rev-vdW-DF2 run on clean copper (100) surface, ordered monolayer of the alcohol C18H38O (R-OH → RO* + ½ H2, R = octadecyl), 5.26 molecules per nm², 2 per cell (remark: not checked against measurements) finished: ΔE_rxn per molecule (vs uncoated surface + gas, negative if favourable) = -1.87 eV, monolayer formation energy per unit area from the uncoated surface and the gas (negative if favourable) = -9.8 eV/nm², bare-surface work function Φ_0 = 4.83 eV
r²SCAN run on amorphous InGaZnO_x (In/Ga/Zn molar ratio 1/4/1), O atom (bonded to 3 Ga; to 4 Ga without the defect; 3.64 Å from the defect) at an O vacancy (charge +2; the missing O was bonded to 2 Ga and 1 Zn; nearest metals Ga at 1.6 Å, Ga at 2.4 Å, Zn at 2.7 Å, Ga at 3.0 Å and Ga at 3.5 Å) (remark: such values missed their lab check; a learned potential made the glass; includes a lasting rearrangement of the glass) finished: oxygen-17 quadrupolar coupling C_Q = 6.05 MHz, electric field gradient asymmetry parameter = 0.12
rev-vdW-DF2//r²SCAN+rVV10 run on clean GaP(110) surface, reaction Be (adatom) + Ga (top layer) → Be (top layer) + Ga (adatom) (an adatom's exchange into the top layer), 1.25 nm² cell (remark: not checked against measurements) finished: activation energy barrier (E_a) = 0.36 eV, reverse barrier = 1.72 eV
r²SCAN+rVV10 run on a shorted capacitor of wurtzite Al0.86B0.14N (0001) between Ru(0001) electrodes, 8 cation planes thick, ordered alloy with zigzag chains of the rarer cation, hcp Ru strained to fit the film, single domain (remark: not checked against measurements) finished: mean out-of-plane polar cation–anion displacement δ_z in the bulk crystal = 0.56 angstrom
r²SCAN+rVV10//rev-vdW-DF2 run on SiH₂I₂* → SiHI₂* + H* step on a CoSi(100) slab with Co/Si termination and 0.6 iPr-dad per nm² already adsorbed, 1.56 nm² cell, iPr-dad: 1,4-diisopropyl-1,4-diazabutadiene (remark: the same calculation in rev-vdW-DF2 missed its lab check on clean surfaces' barriers; the slab's lower magnetic state isn't used) finished: transition-state energy referenced to the vapour-phase reactant = -2.58 eV
optB88-vdW//rev-vdW-DF2 run on Mo((CH3)3CN)2(N(CH3)2)2 adsorbed on Si-terminated tetragonal MoSi2(112) precovered with 1.8 (CH3)3CN per nm², 1.65 nm² cell (remark: the same calculation in rev-vdW-DF2 missed its lab check on clean surfaces; the surface itself rearranges) finished: adsorption energy E_ads (negative = bound) = -1.84 eV, ΔE_ads relative to the clean surface (positive = weaker adsorption) = 1.42 eV
optB88-vdW//rev-vdW-DF2 run on reaction Co(Me-amd)2* → Co(CH3NC(CH2)NCH3)(Me-amd)* + H* on Si-terminated CoSi2(111) precovered with 2.0 Me-amd per nm², 1.49 nm² cell, Me-amd: N,N'-dimethylacetamidinate (remark: the same calculation in rev-vdW-DF2 missed its lab check on clean surfaces' barriers; the layer rearranges into a higher form than its reference, and a lower one may exist) finished: barrier height from the adsorbed reactant to the transition state = 0.74 eV, transition-state energy referenced to the vapour-phase reactant = -2.01 eV, coverage-induced shift of the transition-state energy from its clean-surface value, both relative to the gas phase = 1.26 eV
HSE06 on r²SCAN geometries run on a-InZnO (In:Zn = 2:1), O atom (bonded to 2 In and 1 Zn; to 3 In and 1 Zn without the defect; 1.90 Å from the defect) at an O vacancy holding one H (charge +1; as H on metal; the missing O was bonded to 3 In and 1 Zn; nearest metals In at 2.3 Å, In at 2.4 Å, In at 2.4 Å, Zn at 2.7 Å and In at 2.9 Å) (remark: such values missed their lab check; a learned potential made the glass; the structure isn't a minimum in HSE06; includes a lasting rearrangement of the glass) finished: oxygen-17 quadrupolar coupling C_Q = 5.62 MHz
HSE06-D3//r²SCAN+rVV10 run on C₂H₆ on an initially clean (110) surface of In₀.₅Ga₀.₅As, coverage 0.69 per nm², intact (remark: the same calculation in r2SCAN+rVV10 missed its lab check; the alloy is an ordered stand-in) finished: adsorption energy (negative if bound) = -0.36 eV
G0W0@ωB97X-D3(BJ)//ωB97X-D3(BJ) run on gaseous Mg(iPr-amd)2, name: bis(N,N'-diisopropylacetamidinato)magnesium (remark: not checked against measurements) finished: binding energy of occupied level 8 counted down from the HOMO, degenerate levels counted once = 12.2 eV, binding energy of occupied level 9 counted down from the HOMO, degenerate levels counted once = 12.6 eV, binding energy of occupied level 10 counted down from the HOMO, degenerate levels counted once = 13.3 eV, binding energy of occupied level 11 counted down from the HOMO, degenerate levels counted once = 13.5 eV, binding energy of occupied level 12 counted down from the HOMO, degenerate levels counted once = 13.8 eV, binding energy of occupied level 13 counted down from the HOMO, degenerate levels counted once = 14.1 eV
r²SCAN run on am-Ga₂O₃, O atom (bonded to 3 Ga; 2.51 Å from the defect) at interstitial H (charge -1; as H on metal; nearest metals Ga at 1.6 Å, Ga at 1.8 Å, Ga at 2.8 Å, Ga at 2.9 Å and Ga at 3.0 Å) (remark: such values missed their lab check; a learned potential made the glass; usually not the lowest form at this charge) finished: oxygen-17 quadrupolar coupling C_Q = 5.95 MHz, electric field gradient asymmetry parameter = 0.23
HSE06 ΔSCF on r²SCAN+rVV10 geometries run on (101̄0)-oriented GaN whose outermost Ga atoms each carry one OH and whose outermost N atoms each carry one H, surface Ga atom (bonded to 3 N, and to Cl of the adsorbate; 1.7 Å below the adsorbate-free surface's top heavy atom) beside reacted SiMe3Cl (split into C3H10OSi (with OH from the slab, with no bond to the surface) and Cl (on Ga)), coverage 1.01 per nm² (remark: its lab check passed, but had no case like this; other products may be lower) finished: Ga 2p3/2 chemical shift referenced to the substrate's own Ga 2p3/2 line = 0.49 eV
LC-ωPBE-D3(BJ)/SMD//B3LYP-D4 run on H₃PO₄-promoted Si–O bond cleavage by water in the aluminum silicate cluster SiF₃-OAl(OH)₂(H₂O) in aqueous solution, 3 further explicit waters, etchant at 1 mol/L, an alternative to the lowest path found, associative path (remark: this method missed its lab check; the metal has fewer neighbors than in many solids, so may react far more easily than its film; the metal may hold too few waters; forms with a further bridge, which can be much lower, were left out) finished: ΔG‡(25 °C, largest rise from reactants or any earlier minimum) = 57.2 kJ/mol
r²SCAN+rVV10 run on polar orthorhombic (Pca21) Hf₀.₅Zr₀.₅O₂ with Y on 9.38% of the cation sites and V on 9.38% of the cation sites, stress-free, one quasi-random Hf13Zr13Y3V3O64 cell (remark: not checked against measurements; the polar phase is strongly distorted) finished: a-axis lattice constant = 5.324 angstrom, b-axis lattice parameter = 5.040 angstrom, c = 5.087 angstrom
harmonic transition-state theory on optB88-vdW//rev-vdW-DF2 run on scission of surface-bound RhCl(PF₃)₂ into surface-bound RhCl(PF₃) and PF₃ on Rh(111) predosed with Zn to 15.9 atoms/nm², 1.57 nm² cell (remark: the same calculation in rev-vdW-DF2 missed its lab check on clean surfaces' barriers; no saddle was found on the path; may be too fast, as any rise to the separated fragments isn't counted) finished: log10 γ at 300 °C, γ = reaction probability per gas-surface collision = 0.0
r²SCAN+rVV10 run on α-cristobalite SiO2(101) with 4.9 single silanols per nm², band of the rock of CH3 bonded to Si (the highest in wavenumber of 3 such; 3 modes per cell) at the reacting site before the step O-SiMe3* + MoO2Cl2 → O-MoO2Cl* + SiMe3Cl (earlier: SiMe3(NMe2) binds at O-H and loses NMe2 as HNMe2), 1.6 nm² cell (remark: not checked against measurements) finished: IR intensity per cell from the dynamic dipole normal to the surface = 25 km/mol
HSE run on InAl3P4 (space group P-43m), Ta on In's site, an ordered alloy finished: maximum stable charge state, q_max = 2 e, lowest thermodynamically stable charge state = 0.00 e
ωB97M-V without VV10//ωB97X-D3(BJ) run on gaseous TeH(NEt2), name: (diethylamido)hydridotellurium finished: net dipole moment = 1.04 D
LC-ωPBE-D3(BJ)/SMD//B3LYP-D4 run on Si-Si oxidation in the Si(SiH₃)(OH)₂-SiH₃ silicon cluster model by H₂O₂(aq), 2 further explicit waters, etchant at 1 mol/L, multistep oxidation (remark: this method missed its lab check; the change with temperature is unreliable) finished: log₁₀(k_TST/s⁻¹) per bond (80 °C, [etchant] = 1 M) = -3.6
rev-vdW-DF2 run on SiH₂I₂ adsorbed on Si-terminated IrSi(011) (axes b < a < c) precovered with 8.3 I per nm², 1.57 nm² cell (remark: this method missed its lab check on clean surfaces; an adsorbed state may be short-lived; it may split as it lands; it binds differently on the clean surface) finished: ΔE_ads relative to the clean surface (positive = weaker adsorption) = 0.20 eV
r²SCAN ΔSCF on r²SCAN+rVV10 geometries run on clean m-HfO₂(001), N atom (bonded to 2 C and Si) of intact adsorbed SiMe2(NMe2)2, coverage 0.95 per nm² (remark: not checked against measurements; the surface is metastable, as it has a lower form; a bond of the surface opens) finished: N 1s binding energy shift relative to N bonded to 2 C and one Si in gas-phase SiMe2(NMe2)2 = 0.46 eV, initial-state N 1s binding-energy shift vs. N bound to 2 C and Si in gas-phase bis(dimethylamino)dimethylsilane = 1.45 eV, final-state screening contribution to the N 1s core-level shift vs N bound to 2 C and one Si in gaseous bis(dimethylamino)dimethylsilane = -0.99 eV
ωB97X-D3(BJ) run on gaseous CoCp(SMe2)⁺, quartet, cation of: (cyclopentadienyl)(dimethyl sulfide)cobalt finished: stockholder (Hirshfeld) charge on Co = 0.38 e, sum of Hirshfeld atomic charges over the C5H5 ligand = 0.17 e, dimethyl sulfide ligand Hirshfeld charge = 0.45 e, Hirshfeld spin population on the Co atom = 2.56, Hirshfeld spin population ρ_s(Cp) = 0.38, Hirshfeld spin population on the dimethyl sulfide ligand = 0.06
r²SCAN+rVV10//rev-vdW-DF2 run on conversion of adsorbed HCOOH to adsorbed COOH plus adsorbed hydrogen on Ir(211) covered beforehand by 1.6 hfac per nm², 1.82 nm² cell, hfac: hexafluoroacetylacetonate (remark: not checked against measurements) finished: energy change of the surface reaction, each species adsorbed on its own = -0.91 eV
CCSD(T)//ωB97X-D3(BJ) run on the gas-phase dissociative ionization e⁻ + NbCl4(NHMe) → NbCl4⁺ + NHMe + 2 e⁻ (remark: not checked against measurements; some of this molecule's thresholds have a large triples correction) finished: thermochemical reaction threshold ΔE(0 K) = 10.52 eV
r²SCAN+rVV10//rev-vdW-DF2 run on HCO adsorbed on Ru(10-15) precovered with 1.2 dmpd per nm², 1.69 nm² cell, dmpd: 2,4-dimethylpentadienyl (remark: the same calculation in rev-vdW-DF2 missed its lab check on clean surfaces) finished: E_form (ref. CH₄(g), H₂O(g), H₂(g)) = 0.62 eV
PBEsol on HSE06 geometries run on zinc-blende GaAs (space group F4̄3m, No. 216), point defect Ag_Ga, charge -1, spin 1/2, about C1 symmetry, nucleus: As with 3 Ga at 2.40 to 2.43 Å and 1 Ag at 2.51 Å, 4.09 Å from the atom with the most spin (remark: sensitive to the k-mesh; the isotropic part lacks core polarization; in a test radical the isotropic part was over 25% off the all-electron value) finished: isotropic part of the ⁷⁵As hyperfine interaction = 16.8 MHz, ⁷⁵As dipolar hyperfine coupling A_dip (A∥ = A_iso + 2A_dip) = 17.6 MHz
r²SCAN+rVV10 run on single Zr atom on a pristine 2D InSe sheet, one monolayer thick and freestanding, where it lands (remark: the spin state depends on the k-mesh) finished: m_Hirshfeld(Zr) = 2.32 μ_B, N↑ − N↓ = 4 μ_B
HISS run on chlorine-on-oxygen substitutional defect in amorphous indium-gallium-zinc oxide (In:Ga:Zn molar ratio of 5:1:6), at an O site originally bonded to Ga at 1.82 Å, In at 2.13 Å, In at 2.19 Å, Fermi level at the conduction band minimum, against ½Cl2 and ½O2 (remark: a learned potential made the glass; not checked against measurements; one site in one model; the ion has left its site, so it's more like an interstitial near a neutral vacancy; includes a lasting rearrangement of the glass) finished: formation energy at charge -1 = 3.81 eV
B3LYP-D4/C-PCM run on transition state 2 for Si-N bond breaking by H2O in the silicon nitride model cluster SiF₃-N(SiH₃)₂ in water, 4 further explicit waters, in pure water, associative path; at this point: H transfer finished: Si–N_LG distance (LG: leaving group) = 1.742 angstrom, absolute value of the imaginary frequency = 502 1/cm
HSE06 ΔSCF on r²SCAN geometries run on a-InZnO (In:Zn = 5:1), O atom (of those within 4 Å) whose 1s level changes most at an O vacancy (charge +2) (remark: not checked against measurements; a learned potential made the glass; without the cell's charged background, about 0.2 eV higher per unit of positive charge; some sites aren't minima in HSE06; some sites include a lasting rearrangement of the glass) finished: average O 1s chemical shift from the mean oxygen binding energy in the defect-free film (34 sites) = 0.35 eV, shift in O 1s core-electron binding energy (ΔCEBE) from the O average of the film without defects, minimum of 34 sites = -0.79 eV, XPS binding-energy shift of O 1s from the oxygen average in the defect-free film (highest value among 34 sites) = 1.14 eV, O 1s XPS binding energy shift from the oxygen average of the defect-free film, mean of the 4 sites coordinated to 2 In and 1 Zn = 0.03 eV, average O 1s binding energy shift of the 7 O atoms coordinated by 3 In, with respect to the O average in the defect-free film = 0.17 eV, O 1s XPS binding energy shift from the oxygen average of the defect-free film, mean of the 8 sites coordinated to 3 In and 1 Zn = 0.46 eV
HSE run on A-type La₂O₃, point defect Ni_La, charge -2, spin 1/2, about C1 symmetry, nucleus: La with 7 O at 2.37 to 2.75 Å, 4.63 Å from the atom with the most spin (remark: hardly checked against measurements for such a metal; the isotropic part lacks core polarization) finished: principal ¹³⁹La hyperfine coupling of smallest magnitude = 11.3 MHz, intermediate-magnitude principal value of the HFC tensor A(¹³⁹La) = 11.4 MHz, eigenvalue of the ¹³⁹La hyperfine interaction tensor with the largest absolute value = 17.0 MHz
HSE run on Cl_ad on free-standing 1L 2H-MoS₂ at ε_biax = −2% (remark: not checked against measurements) finished: binding energy of the free neutral atom to the sheet (positive if bound) = 0.52 eV